Computed values

Crystal & Space group & System & Theory & Remark & Distance from tungsten to the closest atom in its first coordination shell [Å] \\
\hline
Bi₂WO₆ (bismuth tungsten oxide) & Aea2, #41 & at p = 2 GPa & r2SCAN & doubtful: two programs disagree under PBEsol & 1.795 \\